Computed values

r2SCAN meta-GGA gives the molecular N₂ interstitial defect in amorphous GaZnO (Ga/Zn = 2/1) (charge 0, as an N2 molecule, with N bonded to no metal, and N bonded to Zn at 2.34 Å) (remark: a learned potential made the glass) a length of the N-N bond of 1.094 Å, an ω_max of the defect (harmonic, host fixed) of 2382 cm-1 and a mean QTAIM charge of those N atoms of -0.04 e.
transition-state theory on optB88-vdW//r²SCAN+rVV10 gives the reaction aniline → NHPh* + H* (by N-H scission, opening one of the surface's Si-O bonds) on OCH₃-functionalized α-cristobalite SiO₂(101) (4.9 groups nm⁻²) (1.63 nm² periodic slab, gas held at 10 Pa) (remark: r2SCAN+rVV10 missed its lab check on sticking probabilities; the product can fall back, so it assumes a further step that takes 1 s; with estimated vibrations) a log10 of the net rate per site in s⁻¹ at 150 °C, for this reaction in the absence of competing ones of -24.7, a log10 of the net rate per site in s⁻¹ at 250 °C, for this reaction in the absence of competing ones of -22.9, a log10 of the net rate per site in s⁻¹ at 350 °C, for this reaction in the absence of competing ones of -21.7 and a log10 of the net rate per site in s⁻¹ at 450 °C, for this reaction in the absence of competing ones of -20.8.
r2SCAN meta-GGA predicts that an H on metal at an O vacancy holding two H (charge 0) in amorphous InGaZnO_x (In/Ga/Zn molar ratio 4/1/1) (remark: such values missed their lab check, which had only other elements; a learned potential made the glass; some sites include a lasting rearrangement of the glass) has an unsigned quadrupolar coupling C_Q of the ²H nucleus, average of 8 sites of 0.046 MHz, a ²H quadrupole coupling e²qQ/h (C_Q), smallest magnitude among 8 sites of 0.016 MHz, an unsigned quadrupolar coupling C_Q of the ²H nucleus, greatest value among 8 sites of 0.077 MHz and a 1σ dispersion in the magnitude of C_Q (e²qQ/h) for ²H over 8 sites of 0.022 MHz.
r2SCAN meta-GGA predicts that an O atom (bonded to 1 In, 1 Ga and 2 Zn at 1.94 to 2.25 Å) in amorphous phase of InGaZnO₄ (270 K/ps quench) (melt-quench model no. 2, without defects) (remark: such values missed their lab check; a learned potential made the glass) has a ¹⁷O NMR quadrupolar coupling parameter C_Q of 3.12 MHz and an asymmetry parameter of the nuclear quadrupole interaction of 0.68.
r²SCAN+rVV10 predicts that tris(dimethylamino)silane adsorbed on a full inhibitor layer of (dimethylamino)trimethylsilane (bound by SiMe3(NMe2) → SiC5H14N* + ½ H2; 1.9 per nm²) on bare ruthenium(0001) (cell footprint 1.57 nm²) has a shortest distance from the molecule's Si to an inhibitor's H of 2.91 Å, a vertical position of the precursor's Si atom relative to the topmost non-hydrogen atom of the unperturbed layer, positive above of 2.2 Å and a net molecular charge in the adsorbed state (Bader partitioning) of 0.01 e.
r²SCAN+rVV10//rev-vdW-DF2 predicts that an adlayer of CH3C on Mo/Si-terminated tetragonal MoSi2(110) (1.25 nm² cell) (remark: not checked against measurements; the surface itself rearranges; at best metastable in rev-vdW-DF2; a forced packing, past saturation) has an average formation energy per adsorbed species at 11.2 per square nanometre, relative to CH₄ and H₂ in the gas phase of 2.94 eV.
r²SCAN+rVV10 predicts that an M-phase (P21/c) HfO₂ (-101) film with 8 layers of metal ions and vacuum on both sides (uncapped, biaxial strain: -3%) (remark: not checked against measurements) has a σ_xx of the identically strained bulk (x ∥ 5.03 Å in-plane lattice vector, tensile > 0) of -8.79 GPa, a yy component of the bulk stress tensor at equal strain (x along the 5.03 Å cell vector, z along the film normal, positive for tension) of -12.13 GPa, an absolute value of the bulk shear stress τ_xy at the film's strain (x along the 5.03 Å lattice vector, z along the film normal) of 0.05 GPa, a surface stress along the 5.03 Å cell edge (tensile positive) of 1.30 N/m, an in-plane surface stress normal to the 5.03 Å lattice vector (positive = tensile) of 6.34 N/m and an absolute in-plane shear surface stress parallel to the 5.03 Å cell edge of 0.01 N/m.
transition-state theory on optB88-vdW//r²SCAN+rVV10 predicts that the reaction HfCp2Me2 → Hf(C5H5)2Me* + Me* (HfCp2Me2 = bis(cyclopentadienyl)dimethylhafnium) on Mo native oxide, modeled as a-MoO₃ with 4.1 OH/nm² (1.46 nm² periodic slab, gas held at 10 Pa) (remark: r2SCAN+rVV10 missed its lab check on sticking probabilities; an upper limit; from a constrained structure, not a true saddle; one patch of a glass that a learned potential made; with estimated vibrations) has a log10[k(250 °C)/s⁻¹] for the adsorbed precursor state reacting of 3.6.
r2SCAN meta-GGA predicts that a nearest-neighbor Hᵢ–O_{Se} pair in 2H-tungsten(IV) selenide (2H polytype, at the measured lattice, charge -1, atom: W with 1 O at 2.21 Å and 5 Se at 2.52 to 2.57 Å, 2.2 Å from the defect) has a ground-state partial charge on tungsten from Bader analysis of 1.14 e and a Δq_Bader(W) relative to the pristine bulk of 0.04 e.
HSE06 ΔSCF on r²SCAN+rVV10 geometries predicts that a Hf atom (in HfI3; bonded to 3 I, and to 3 N of the surface) of reacted HfI4 (split into HfI3 (on N) and I (on Si)) on a-Si₃N₄ with 4.3 NH₂ sites and 4.3 NH sites per nm² of surface (surface coverage 0.86 nm⁻²) (remark: not checked against measurements; one small patch, and a learned potential made the glass; the surface is metastable, as it has a lower form; other products may be lower; less sure for a transition metal in a compound) has a hafnium 4f7/2 core-electron binding energy shift (ΔCEBE) from Hf bonded to 4 I in gaseous HfI₄ of -2.99 eV.
HSE06 hybrid DFT predicts that N on O's site next to N on O's site in α-Al2O3 (space group R-3c) (charge -1, spin 1/2, about C1 symmetry, nucleus: Al with 5 O at 1.87 to 2.01 Å and 1 N at 1.98 Å, 1.98 Å from the atom with the most spin) (remark: the sign means little, as η is near 1) has an aluminum-27 nuclear quadrupole coupling eQV_zz/h of -3.61 MHz and a nuclear quadrupole coupling asymmetry η of 0.98.
B3LYP-D4/C-PCM predicts that the transition state in the aqueous cleavage of the Si-O bond of Si(CH3)2(OH)-OSi(OH)3 (a cluster model of a low-k organosilicate) by H3PO4 (3 further explicit waters, etchant at 1 mol/L, direct path with no adduct; at this point: Si-O forms, Si-O breaks and 2 H transfers) has a Si–O distance to the leaving group of 1.910 Å, a magnitude of the unstable-mode frequency of 515 cm-1, a d(Si–O) of the forming bond of 1.945 Å and an angle between the forming bond and the leaving-group bond of 173 deg.
scalar-relativistic PBE0 predicts that an isolated pair of neutral Ti and Sr atoms (lowest electronic state found, relative to the separate atoms) (remark: not checked against measurements) has an interatomic potential energy U(r) at r = 1.2 Å of 56.02 eV, an interatomic potential energy U(r) at r = 1.3 Å of 37.39 eV, an interatomic potential energy U(r) at r = 1.4 Å of 25.03 eV, an interatomic potential energy U(r) at r = 1.5 Å of 16.75 eV, an interatomic potential energy U(r) at r = 1.6 Å of 11.22 eV and an interatomic potential energy U(r) at r = 1.8 Å of 5.171 eV.
RPBE//rev-vdW-DF2 gives CH3CH2CH2C adsorbed on Pt(111) (remark: the same calculation in rev-vdW-DF2 missed its lab check) a ΔE_form (ref. CH₄(g) and H₂(g)) of 3.18 eV.
HISS gives defect complex of an oxygen vacancy and an added sulfur atom near the a-HfO₂/a-InGaZn₄O₇ heterointerface (0.6 angstroms inside the InGaZn₄O₇ (amorphous) from interface 1) (remark: one site in one model; a nearby site is lower; a lower state of another sort isn't counted; includes a wider rearrangement of the stack; a lower structure may be missing; not checked against measurements) a binding energy E_b referenced to an isolated S atom, positive for a bound state, with the defect charge unchanged at +2 of 2.75 eV, a binding energy E_b referenced to an isolated S atom, positive for a bound state, for the Fermi level at the valence band maximum of amorphous InGaZn₄O₇ of 7.89 eV, a dissociation energy for release of a free S atom, E_F at midgap of a-InGaZn₄O₇ of 4.50 eV and a dissociation energy for release of a free S atom, E_F = E_CBM of a-InGaZn₄O₇ of 4.47 eV.
HSE06 (partly with r²SCAN force constants) + T-matrix and Boltzmann transport predicts that Ta_{Ga} in beta-gallia (space group C2/m) (octahedrally coordinated Ga site, charge state +2, 1×10²⁰ defects per cm³, relaxation time approximation at 300 K, excluding scattering by free carriers) (remark: the same calculation in r2SCAN missed its lab check on dopants that give free carriers; the defect's scattering is probably a little low) has a frequency below which phonons carry 50% of the heat of 1.9 THz and a phonon mean free path Λ corresponding to a normalized cumulative thermal conductivity of 50% of 64 nm.
PBEsol (partly with r²SCAN force constants) + T-matrix and Boltzmann transport gives La_{Al} in aluminium nitride (1 × 10²⁰ neutral defects per cubic centimeter) (remark: the same calculation in r2SCAN missed its lab check; from a small supercell, whose images affect the defect strongly) a κ_lat perpendicular to c at 300 K of 97.6 W m⁻¹ K⁻¹ and a κ_ph(300 K) along c of 101 W m⁻¹ K⁻¹.
harmonic transition-state theory on rev-vdW-DF2 gives scission of surface-bound RhCl(CO) into surface-bound RhCl and CO on Rh(111) predosed with Cl to 3.0 atoms/nm² (1.01 nm² of surface per periodic cell) (remark: this method missed its lab check on clean surfaces' barriers; the saddle has no imaginary mode on a rigid slab) a log₁₀ of the forward rate constant k_f (s⁻¹) at 200 °C of 5.0, a log₁₀ of the forward rate constant k_f (s⁻¹) at 300 °C of 6.3, a log₁₀ of the forward rate constant k_f (s⁻¹) at 400 °C of 7.2 and a log10 k_b (s⁻¹ per site, unit coverages) at 300 °C of 10.4.
r²SCAN on r²SCAN+rVV10 geometries gives intact adsorbed SiMe3(NMe2) on pristine (001) facet of C54-type TiSi₂ (surface coverage 0.64 nm⁻²) (remark: the thin slab distorts; the surface is metastable, as it has a lower form; a bond of the surface opens) a work function with the adsorbate present of 3.23 eV.
ωB97M-V without VV10//ωB97X-D3(BJ) predicts that gaseous RhCp(OH2) (name: aqua(cyclopentadienyl)rhodium) has a total dipole moment of 4.25 D.
r²SCAN+rVV10 predicts that the reaction Ni(hfac)* + Cl* + Hhfac(g) → Ni(hfac)2* + HCl(g) at the added Ni atom (originally bonded to 4 Cl) on NiCl₂(10-14) plus one NiCl₂ unit (simulation cell with a 1.44 nm² cross-section parallel to the surface) (remark: not checked against measurements; crowded by its periodic images) has an energy change on ligand uptake of -0.34 eV.
r²SCAN+rVV10 with HSE06 band edges predicts that W_{Al} in aluminium antimonide (remark: such peaks were too low in GaN) has a free-to-bound emission peak (radiative hole capture, initial q = 0) of 0.78 eV.
rev-vdW-DF2//r²SCAN+rVV10 predicts that the removal of one surface atom as Ru(g) on RuAl(110) slab, initially bare, with S surface coverage of 4.0 atoms per square nanometre (simulation cell with a 1.00 nm² cross-section parallel to the surface) (remark: not checked against measurements; an upper bound; r2SCAN+rVV10's magnetism here may be an artefact) has an E_rem, lowest value among the sites found, any ligands sourced from the surface of 8.23 eV.
HSE06 hybrid DFT gives Nᵢ in magnesia (remark: a lower state may be missing; the carriers may be the host's own; a charge may not be stable; the host's gap may be too narrow; this method missed its lab check) a (+1/+3) defect level above the top of the valence band of 0.60 eV and a (+1/+3) defect level below the bottom of the conduction band of 5.93 eV.